When NbW3 (Pm-3m, no. 221) is calculated with DFT (r2SCAN) (remark: doubtful: it includes the strain energy of another functional's geometry), the formation energy from the elements is 0.55 eV/atom.
When RuRh (P-3m1, no. 164) is calculated with DFT (r2SCAN) (remark: doubtful: it includes the strain energy of another functional's geometry), the formation energy from the elements is -0.01 eV/atom.
We ran PET-OMAD-S (machine-learned potential) on B3N2P (Imm2) and found that its formation energy from the elements is -0.63 eV/atom.
We ran DFT-PBEsol on ordered RbI0.25Cl0.75 (Pm-3m, no. 221) and found that its formation energy from the elements is -1.85 eV/atom.
We ran BLYP on TaMoCN (P3m1) and found that its formation energy from the elements is -0.40 eV/atom.
We ran SCAN on Hf2Ge (I4/mcm) (remark: doubtful: it includes the strain energy of another functional's geometry) and found that its formation energy from the elements is -0.72 eV/atom.
We ran DFT-PBEsol on Ti2CN (R-3m, no. 166) and found that its formation energy from the elements is -1.46 eV/atom.
We ran DFT (LDA) on OsC2 (Pmmn, no. 59) (remark: doubtful: it includes the strain energy of another functional's geometry) and found that its formation energy from the elements is 1.03 eV/atom.
When Zn2HgSSe2 (I-4m2, no. 119) is calculated with DFT-PBEsol, the formation energy from the elements is -0.53 eV/atom.
When Hf3TaB8 (P6/mmm, no. 191) is calculated with PET-OMAD-S (machine-learned potential), the formation energy from the elements is -0.98 eV/atom.
We ran DFT-PBEsol on Rb2PbCl6 (Fm-3m) and found that its formation energy from the elements is -1.36 eV/atom. Experimentally, it has a formation enthalpy of -1293 kJ/mol (single crystal, 298 K).
When Ru2GeTi (P4/mmm, no. 123) is calculated with DFT (r2SCAN), the formation energy from the elements is -0.60 eV/atom.
We ran PET-MAD-S 1.6 (machine-learned potential) on WIrGe2 (Fm-3m, no. 225) and found that its formation energy from the elements is 0.21 eV/atom.
We ran DFT (r2SCAN) on ordered AlAs0.25P0.75 (P-43m, no. 215) and found that its formation energy from the elements is -0.72 eV/atom.
When TiNiGe half-Heusler is calculated with DFT-PBEsol, the formation energy from the elements is -0.74 eV/atom.
When BGaP2 (P-4m2, no. 115) is calculated with PET-OMAD-S (machine-learned potential), the formation energy from the elements is -0.22 eV/atom.